Computed values

1. C [Fd-3m], Pt on C's site, net spin 1 μB at charge +1 and 0 μB at charge 0: DD-r2SCAN (remark: the spin is unsure; a lower electronic state was found; such values missed their lab check) Franck–Condon relaxation energy in charge state +1 after a vertical transition from charge state 0 0.35 eV, Huang–Rhys factor in charge state +1, starting from the geometry of charge state 0 16, ħω_eff, charge state q = +1, along the +1/0 configuration coordinate 22 meV, Franck–Condon relaxation energy in charge state 0 after a vertical transition from charge state +1 0.34 eV, Huang–Rhys factor in charge state 0, starting from the geometry of charge state +1 11, ħω_eff, charge state q = 0, along the +1/0 configuration coordinate 30 meV
2. amorphous 3:2:1 indium-gallium-zinc oxide, In atom (bonded to 5 O and 1 H; to 6 O without the defect; 2.15 Å from the defect) at an O vacancy holding one H (charge +1; as H on metal; the missing O was bonded to 4 In; nearest metals In at 2.0 Å, In at 2.2 Å, In at 2.2 Å, In at 2.3 Å and Ga at 3.3 Å): LAK on r2SCAN geometries (remark: such values missed their lab check, which had only other elements; a learned potential made the glass) nuclear quadrupole interaction constant C_Q(¹¹⁵In) 270 MHz
3. aqueous ligand substitution [RuO(OH)₄] + C₂H₅NO₂ → [RuO₃(C₂H₅NO₂)(H₂O)] + H₂O, ligand, in any protonation state: glycinate: ωB97M-V/SMD//B3LYP-D4 with no outer waters (remark: not checked against measurements, and ωB97M-V/SMD's mean absolute error on binding constants is 9.3 log units) log_10 K (25 °C) -0.3, ΔrG° at 25 °C 1.4 kJ mol⁻¹
4. amorphous 4:1:1 indium-gallium-zinc oxide, O atom (bonded to 2 In and 1 Ga; 3.69 Å from the defect) at interstitial H (charge -1; as a hydroxyl; nearest metals Zn at 2.5 Å, In at 2.5 Å, In at 2.7 Å, In at 2.8 Å and In at 3.0 Å): r2SCAN (remark: such values missed their lab check; a learned potential made the glass; metals trap two of the electrons, and in HSE06 such forms are almost never as stable as charge +1; includes a lasting rearrangement of the glass) electric quadrupole coupling constant C_Q of the O-17 nucleus 3.12 MHz, asymmetry parameter of the nuclear quadrupole interaction 0.45
5. GaN(0001):F (3 F per 4 top Ga), etch step *GaF2 + HF(g) → *GaF2-F + H (on 1 N) (HF splitting its H-F bond), 1.05 nm² surface cell: r2SCAN+rVV10 (remark: not checked against measurements; other bonds change too; the polar slab has an unscreened field; the product isn't quite the equation's) reverse activation barrier, Ea,rev 0.63 eV
6. hexagonal lanthanum(III) oxide [No. 164], zirconium–aluminum defect pair (Zr_La–Al_La), charge 0, spin 1/2, about Cs symmetry, nucleus: O with 1 Al at 1.84 Å, 1 Zr at 2.20 Å and 2 La at 2.49 Å, 2.2 Å from the atom with the most spin: HSE06 (remark: this charge is never the stable one) isotropic ¹⁷O HFCC -8.27 MHz, electron–nuclear dipolar coupling constant T for ¹⁷O (A∥ = A_iso + 2T) -1.23 MHz, ¹⁷O quadrupolar coupling constant CQ -0.99 MHz, nuclear quadrupole coupling asymmetry η 0.52, spin-up minus spin-down electron count in the atom's Voronoi cell 0.020 electrons, l = 0 projected spin population in the atom's PAW sphere 0.001 electrons
7. thermal ALD of W on W(110) from WOCl4, then B2H6, doses: 10 Pa for 2 s then 100 Pa for 10 s, with 5 s purges: a mean-field microkinetic model on RPBE//rev-vdW-DF2 (worse than guessing on published processes) (remark: this model missed its lab check; no growth of W; that may be false, as this functional puts deposition too far uphill) net GPC (W, 100 °C) 0.00 atoms/nm², net GPC (W, 200 °C) 0.00 atoms/nm²
8. aqueous-phase hydrolysis of the Si-O linkage by water in the SiF₃-OSi(OH)₃ cluster representing SiO₂, 1 extra explicit H2O, pure water with no added etchant, stepwise via adduct: LC-ωPBE-D3(BJ)/SMD//B3LYP-D4 (remark: this method missed its lab check; the change with temperature is unreliable; the vibrations don't confirm a saddle) log10 k (Eyring, per bond, k in s⁻¹, 80 °C, pure water) 4.2, log10 k (Eyring, per bond, k in s⁻¹, 160 °C, pure water) 4.3
9. amorphous Ga-Zn oxide (Ga:Zn = 2:1), Ga atom (bonded to 4 O at 1.83 to 1.90 Å) (the highest in coupling of 3 such), defect-free, quenched sample 6: HSE06 on r2SCAN geometries (remark: such values missed their lab check; a learned potential made the glass) quadrupole interaction constant C_Q of the ⁷¹Ga nucleus 13.5 MHz
10. aluminum nitride, lithium–gallium defect pair (Li_Al–Ga_Al), charge -2, atom: Li with 4 N at 2.01 to 2.06 Å, part of the defect: PBEsol ΔSCF on r2SCAN geometries (remark: such values missed their lab check, which had only other elements) Li 1s core-level binding energy shift relative to substitutional Li on the Al site in charge state -2 -0.02 eV
11. one H₂O molecule on a suspended 1H-MoS₂ monolayer with a nanopore of one ring, three Mo and three S columns missing, at the penetration transition state: r2SCAN+rVV10 (remark: the gas bonds to the opening on its way, and may stay there; the molecule can also react with the sheet) computed Γ-point band gap (72-atom sheet supercell) 0.50 eV
12. P-4m2 InAlP₂ with 3.4×10²⁰ Mg atoms/cm³ occupying 3.12% of the Al positions, ordered alloy, periodic dopants in charge state q = 0, undoped lattice parameters from r2SCAN, w/o SOC: TASK on r2SCAN geometries (remark: the same calculation in HSE06 missed its lab check) optical mass m_opt of the pristine host in the rigid-band approximation (RBA) at equivalent hole doping 0.580 m0, ħω_p (unscreened, undoped host in the RBA, equal hole density) 0.899 eV
13. gas-phase reaction In(OH)Cl₂ + H₂O → In(OH)₂Cl + HCl: collision-limit rate theory on r2SCAN-D4//ωB97X-D3(BJ) (remark: the same calculation in ωB97M-V missed its lab check on rates; no saddle was found, and the real rate may be far lower) log10 of an upper limit on the rate constant (cm³ molecule⁻¹ s⁻¹) at 100 °C in the high-pressure limit -20.8, log10 of an upper limit on the rate constant (cm³ molecule⁻¹ s⁻¹) at 200 °C in the high-pressure limit -18.4, log10 of an upper limit on the rate constant (cm³ molecule⁻¹ s⁻¹) at 300 °C in the high-pressure limit -16.8, log10 of an upper limit on the rate constant (cm³ molecule⁻¹ s⁻¹) at 400 °C in the high-pressure limit -15.7
14. amorphous In-Ga oxide (In:Ga = 3:1), Ga atom (bonded to 4 O; 3.38 Å from the defect) at interstitial H (charge -1; as H on metal; nearest metals Ga at 1.6 Å, Ga at 2.9 Å, In at 2.9 Å, In at 3.0 Å and Ga at 3.2 Å): r2SCAN (remark: not checked against measurements; a learned potential made the glass; usually not the lowest form at this charge; without the cell's charged background, about 0.2 eV higher per unit of positive charge; with the core hole its sign may differ) Ga 1s binding energy shift in the initial-state approximation, relative to the Ga mean in the pristine film -0.01 eV, initial-state ΔBE(Ga 1s) vs. the same atom without the defect -0.08 eV
15. reaction Hf(N(CH3)2)(NH3)(Cp)* → Hf(NH3)(Cp)* + N(CH3)2* on Hf/N-terminated HfN(100): r2SCAN+rVV10//rev-vdW-DF2 (remark: the same calculation in rev-vdW-DF2 missed its lab check) forward barrier Ea,fwd, referenced to the adsorbed reactant 1.21 eV
16. orthorhombic dimolybdenum carbide [No. 60], antimony at the molybdenum position, rich limits from the elemental reference phases or the onset of spontaneous vacancy formation, neglecting secondary compound phases: PBEsol on r2SCAN geometries (remark: not checked against measurements) heat of solution of bulk antimony at the Mo-rich limit 3.92 eV, heat of solution of bulk antimony at the C-rich limit 3.62 eV
17. amorphous In-Ga-Zn oxide (In:Ga:Zn = 2:1:1), O atom (neighbours Zn at 1.93 Å (which has 4 O), In at 2.14 Å (5 O), In at 2.16 Å (6 O), In at 2.47 Å (5 O); 2.23 Å from the defect) at an O vacancy holding one H (charge -1; as H on metal; the missing O was bonded to 3 In and 1 Zn; nearest metals In at 1.8 Å, In at 2.1 Å, Zn at 2.2 Å, In at 2.3 Å and Ga at 3.2 Å): r2SCAN ΔSCF (remark: not checked against measurements; a learned potential made the glass; it may ionize in a larger cell; metals trap two of the electrons, and in HSE06 such forms are almost never as stable as charge +1; without the cell's charged background, about 0.2 eV higher per unit of positive charge) XPS chemical shift ΔEb of the O 1s level relative to its mean in the defect-free film -0.72 eV
18. c-Ge (Fd-3m) containing 1.4×10²¹ Cd atoms per cm³ on lattice sites (3.12 at.%), periodic array of neutral dopants, at the undoped r2SCAN lattice, conduction band edge taken at L: r2SCAN (remark: not checked against measurements) SOC correction to EV − EF in a rigid-band model of the pristine host at equal hole density 0.094 eV
19. Ru(0001), with a quarter layer of O in hcp hollows (2×2), band of the antisymmetric Ru-O stretch of O bonded to four Ru (the higher in wavenumber of 2 such; one mode per cell) at the reacting site after the step RuCp2 → Ru(C5H5)* + C5H5*, 1.0 nm² cell: rev-vdW-DF2 (remark: such values missed their lab check in r2SCAN+rVV10; another conformer than in r2SCAN+rVV10; the product may have lower forms) harmonic frequency ω 505 cm^-1
20. CH₃N(CH₂)CHC(CH₂)O* → CH₃N(CH)CHC(CH₂)O* + H* on the Ni/Si-terminated NiSi(010) surface (lattice parameters b < a < c): harmonic transition-state theory on rev-vdW-DF2 (remark: this method missed its lab check on barriers) log₁₀ of the forward rate constant kf (s⁻¹) at 200 °C 1.4, log₁₀ of the forward rate constant kf (s⁻¹) at 300 °C 3.5, log₁₀ of the forward rate constant kf (s⁻¹) at 400 °C 5.0, log10(k_rev/s⁻¹) at 300 °C, per site at unit coverages 5.2
21. monoclinic hafnium dioxide [No. 14], tungsten–aluminum defect pair (W_Hf–Al_Hf), charge 0, spin 1/2, about C1 symmetry, nucleus: Hf with 7 O at 2.02 to 2.24 Å, 3.38 Å from the atom with the most spin: HSE06 spin-up minus spin-down electron count in the atom's Voronoi cell 0.006 electrons, l = 0 projected spin population in the atom's PAW sphere 0.001 electrons, Np↑ − Np↓ in the atom's PAW sphere 0.001 electrons, d-orbital spin population in the atom's PAW sphere 0.004 electrons
22. SiH3Cl adsorbed on Si-terminated IrSi(011) (axes b < a < c) precovered with 5.1 F per nm², 1.57 nm² cell: rev-vdW-DF2 (remark: it may split as it lands) net atoms-in-molecules (AIM) charge of the adsorbate 0.16 e, work function shift upon adsorption -0.42 eV, highest harmonic vibrational frequency of the adsorbate 2244 cm^-1
23. cubic SrTiO3 [Pm-3m], Co on Ti's site: r2SCAN cobalt Bader net charge at a total defect charge of +3 1.75 e
24. zircon-type hafnium orthosilicate, fluorine–boron defect pair (F_O–B_Si), charge -1, spin 1/2, about Cs symmetry, nucleus: B with 3 O at 1.44 to 1.46 Å, part of the defect and with the most spin: DD-PBE0 on HSE06 geometries (remark: this charge is never the stable one) ¹¹B Fermi contact term A_iso 181 MHz, b(¹¹B) (A∥ = a + 2b) 27.5 MHz, spin-up minus spin-down electron count in the atom's Voronoi cell 0.412 electrons